DFT results

## Eu4OCl6 (space group P63mc)
r2SCAN+rVV10 results
bulk modulus B: 44 GPa

## CeCoF8Li2 (space group Cmmm, orthorhombic)
r2SCAN+U results
μ_Co: 2.61 μ_B

## Fe3O3S2Sr2 (space group Pbam, orthorhombic)
r²SCAN results
bulk modulus B: 93 GPa

## KO2Rb3 (space group C2/m, monoclinic)
r2SCAN+rVV10 results
number of 4p electrons per rubidium atom in filled states: 6.0
occupied Rb 4p band centre relative to the VBM: -10.98 eV
number of 3p electrons per potassium atom in filled states: 6.0
occupied K 3p band centre relative to the VBM: -13.65 eV
number of 2p electrons per oxygen atom in filled states: 5.4
occupied O 2p band centre relative to the VBM: -0.33 eV

## Pd2Y3 (space group P4/mbm, tetragonal)
r²SCAN results
interband ε2 at 0.5 eV: 98
interband ε2 at 0.75 eV: 53
interband ε2 at 1 eV: 36
interband ε2 at 1.25 eV: 28
interband ε2 at 1.5 eV: 24
interband ε2 at 2 eV: 15

## Co2GaTi (space group P4/mmm, tetragonal)
r²SCAN results
number of 4p electrons per gallium atom in filled states: 2.7
occupied Ga 4p band center relative to the Fermi level: -3.83 eV

## cubic titanium disulfide (space group Fd-3m, cubic)
r²SCAN results
electric field gradient (EFG) Vzz at titanium nuclei: 0.87 ×10²¹ V/m²
EFG asymmetry (Ti): 0.00
magnitude of e²qQ/h at the Ti site: 5.18 MHz
position of the highest-frequency peak in the titanium NQR spectrum: 1.11 MHz
electric field gradient (EFG) Vzz at sulfur nuclei: -1.45 ×10²¹ V/m²
EFG asymmetry (S): 0.00

## C14H24Cu2O22 (space group P-1, triclinic)
HSE06 results
maximum magnitude of the atomic-sphere moment μ(Cu): 0.78 μ_B